Computed values

HSE06 on r2SCAN+rVV10 geometries predicts that antipolar orthorhombic (Pbca) Hf0.5Zr0.5O2 with Sr on 3.12% of the cation sites and compensating vacancies on 1.56% of the O sites (clamped to the polar phase's (111) plane at -3% biaxial strain, in its own lowest orientation, one quasi-random Zr16Hf15SrO63 cell) (remark: not checked against measurements) has a highest filled level relative to the polar Pca21 film's (aligned at the anions) of -0.11 eV and a lowest empty level relative to the polar Pca21 film's (aligned at the anions) of 0.30 eV.

HSE06 on r2SCAN+rVV10 geometries gives tetragonal P42/nmc ZrO2 with Ba substituting 6.25% of the cation sites and charge-compensating vacancies on 3.12% of the O sites (0% biaxial strain relative to the polar phase's (001) plane, lowest-energy orientation for this phase, one Zr30Ba2O62 SQS cell) (remark: not checked against measurements; the tetragonal cell is distorted, and is tetragonal only on average) a highest filled level relative to the polar Pca21 film's (aligned at the anions) of 0.07 eV and a lowest empty level relative to the polar Pca21 film's (aligned at the anions) of 0.02 eV.

HSE06 on r2SCAN+rVV10 geometries predicts that Lu-doped monoclinic Hf0.5Zr0.5O2 (P21/c) with Lu on 6.25% of cation sites and charge-compensating vacancies on 1.56% of O sites (0% biaxial strain relative to the polar phase's (111) plane, lowest-energy orientation for this phase, one Hf15Zr15Lu2O63 SQS cell) (remark: not checked against measurements; the monoclinic phase is strongly distorted) has a highest filled level relative to the polar Pca21 film's (aligned at the anions) of -0.13 eV and a lowest empty level relative to the polar Pca21 film's (aligned at the anions) of 0.22 eV.

HSE06 on r2SCAN+rVV10 geometries gives ZrO2 + 12.5 at.% Al (cation basis), orthorhombic Pbca, antipolar, with 3.12% of O sites empty to balance the dopant charge (+2% biaxial strain relative to the polar phase's (111) plane, lowest-energy orientation for this phase, one Zr28Al4O62 SQS cell) (remark: not checked against measurements; the polar phase is strongly distorted; the antipolar phase is strongly distorted) a highest filled level relative to the polar Pca21 film's (aligned at the anions) of 0.05 eV and a lowest empty level relative to the polar Pca21 film's (aligned at the anions) of -0.14 eV.

HSE06 on r2SCAN+rVV10 geometries predicts that monoclinic (P21/c) HfO2 with Ba on 6.25% of the cation sites and compensating vacancies on 3.12% of the O sites (clamped to the polar phase's (111) plane at +2% biaxial strain, in its own lowest orientation, one quasi-random Hf30Ba2O62 cell) (remark: not checked against measurements; the monoclinic phase is strongly distorted) has a highest filled level relative to the polar Pca21 film's (aligned at the anions) of -0.19 eV and a lowest empty level relative to the polar Pca21 film's (aligned at the anions) of -0.16 eV.

HSE06 on r2SCAN+rVV10 geometries predicts that tetragonal (P42/nmc) Hf0.5Zr0.5O2 with Ba on 6.25% of the cation sites and compensating vacancies on 3.12% of the O sites (clamped to the polar phase's (111) plane at +2% biaxial strain, in its own lowest orientation, one quasi-random Hf15Zr15Ba2O62 cell) (remark: not checked against measurements; the polar phase is strongly distorted; the tetragonal cell is distorted, and is tetragonal only on average) has a highest filled level relative to the polar Pca21 film's (aligned at the anions) of -0.04 eV and a lowest empty level relative to the polar Pca21 film's (aligned at the anions) of 0.00 eV.

HSE06 on r2SCAN+rVV10 geometries gives gadolinium-doped HfO2 in the polar Pca2_1 phase, Gd on 6.25% of cation sites with compensating V_O on 1.56% of O sites (+2% biaxial strain relative to the polar phase's (111) plane, lowest-energy orientation for this phase, one Hf30Gd2O63 SQS cell) (remark: not checked against measurements; 4f levels left out) a highest filled level relative to the polar Pca21 film's (aligned at the anions) of 0.00 eV and a lowest empty level relative to the polar Pca21 film's (aligned at the anions) of 0.00 eV.

HSE06 on r2SCAN+rVV10 geometries gives Hf0.5Zr0.5O2 + 6.25 at.% Mg (cation basis), orthorhombic Pbca, antipolar, with 3.12% of O sites empty to balance the dopant charge (-2% biaxial strain relative to the polar phase's (001) plane, lowest-energy orientation for this phase, one Hf15Zr15Mg2O62 SQS cell) (remark: not checked against measurements) a highest filled level relative to the polar Pca21 film's (aligned at the anions) of -0.08 eV and a lowest empty level relative to the polar Pca21 film's (aligned at the anions) of -0.21 eV.